Calculated properties

reaction Mo(cyclo[C(CH2CH2)CHCHCHCH])(EtCp)* → Mo(EtCp)* + cyclo[C(CH2CH2)CHCHCHCH]* on Mo(110) / harmonic transition-state theory on RPBE//rev-vdW-DF2 / log₁₀ of the forward rate constant kf (s⁻¹) at 200 °C: 12.1 / log₁₀ of the forward rate constant kf (s⁻¹) at 300 °C: 12.4 / log₁₀ of the forward rate constant kf (s⁻¹) at 400 °C: 12.6 / log10(k_rev/s⁻¹) at 300 °C, per site at unit coverages: 11.9
reaction Ru(cymene)(tmm)* → Ru(cyclo[C(CH(CH3)2)CHCHC(CH2)CHCH])(tmm)* + H* on Ru(0001) precovered with 5.0 H per nm², 1.59 nm² cell, cymene: p-cymene, tmm: trimethylenemethane / harmonic transition-state theory on r2SCAN+rVV10//rev-vdW-DF2 (remark: the same calculation in rev-vdW-DF2 missed its lab check on clean surfaces' barriers; the search may have missed a lower arrangement of the layer; may be too fast, as any rise to the separated fragments isn't counted) / log₁₀ of the forward rate constant kf (s⁻¹) at 200 °C: 11.2 / log₁₀ of the forward rate constant kf (s⁻¹) at 300 °C: 11.5 / log₁₀ of the forward rate constant kf (s⁻¹) at 400 °C: 11.8